monoclinic Ta₂CoSi₂ (space group C2/m, No. 12) by r²SCAN → magnetic moment per atom 0.00 μ_B/atom
Ba3Fe3O8 (space group Amm2) by r²SCAN+U → magnetic moment per atom 0.29 μ_B/atom
triclinic Ca₂CrWO₆ (space group P1̄, No. 2) by r²SCAN+U → magnetic moment per atom 0.20 μ_B/atom
monoclinic PuTcF₇ (space group P2₁, No. 4) by r²SCAN+U → magnetic moment per atom 0.22 μ_B/atom
orthorhombic CuCr₂PuO₈ (space group Cmmm, No. 65) by r²SCAN+U → magnetic moment per atom 0.42 μ_B/atom
Ti2PdCu (space group I4/mmm) by r²SCAN → magnetic moment per atom 0.00 μ_B/atom
Mg2MnPd9 (space group P4/mmm) by r²SCAN → magnetic moment per atom 0.00 μ_B/atom
tetragonal HfTiNi₂Ge₄ (space group P4mm, No. 99) by r²SCAN → magnetic moment per atom 0.14 μ_B/atom
SrEu2SbI3 (space group P4/mmm) by r²SCAN+rVV10 → magnetic moment per atom 2.00 μ_B/atom
monoclinic (O₂)Bi₂F₇ (space group C2/m, No. 12) by r²SCAN+rVV10 → magnetic moment per atom 0.00 μ_B/atom
cubic Gd₃In (space group Pm3̄m, No. 221) by r²SCAN → magnetic moment per atom 5.83 μ_B/atom
LiEuPd2As2 (space group P-3m1) by r²SCAN → magnetic moment per atom 0.00 μ_B/atom
trigonal KIrIO₆ (space group P312, No. 149) by r²SCAN → magnetic moment per atom 0.11 μ_B/atom
TiFe2Pd8 (space group C2/m) by r²SCAN → magnetic moment per atom 0.67 μ_B/atom
tetragonal Ti₂Fe₂RhPtAl₂ (space group P4̄m2, No. 115) by r²SCAN → magnetic moment per atom 0.03 μ_B/atom
orthorhombic AgScUSe₄ (space group Imma, No. 74) by r²SCAN+rVV10 → magnetic moment per atom 0.00 μ_B/atom
tetragonal V₂MnFe (space group P4/mmm, No. 123) by r²SCAN → magnetic moment per atom 0.25 μ_B/atom
monoclinic Na₂U₃S₈ (space group C2/m, No. 12) by r²SCAN+rVV10 → magnetic moment per atom 0.15 μ_B/atom
tetragonal Sc₄FeRu (space group P4/mmm, No. 123) by r²SCAN → magnetic moment per atom 0.00 μ_B/atom
Fe14CoRu (space group Cmmm) by r²SCAN → magnetic moment per atom 2.52 μ_B/atom
Y2Cu2Si (space group C2/c) by r²SCAN → magnetic moment per atom 0.00 μ_B/atom
tetragonal Mn₃Pd₁₂Sb (space group P4/mmm, No. 123) by r²SCAN → magnetic moment per atom 0.93 μ_B/atom
Ca2Cu(SeO2Cl)2(SeO3)2 (space group P-1) by r²SCAN+U → magnetic moment per atom 0.00 μ_B/atom
triclinic CsLiNpBr₅ (space group P1̄, No. 2) by r²SCAN+rVV10 → magnetic moment per atom 0.50 μ_B/atom